Computed values

Sr2Ni4GeSi [P-3m1], neutral Ni vacancy defect (next to 3 Ni and 3 Si), 32-atom cell by HSE06 hybrid DFT → mean density of states in a window of roughly ±0.4 eV centred on E_F 0.429 states/eV per atom
Y2Nb2C3 [P-1], neutral C vacancy (next to 3 Nb and 3 Y), 35-atom cell by r2SCAN meta-GGA → mean density of states in a window of roughly ±0.4 eV centred on E_F 0.469 states/eV per atom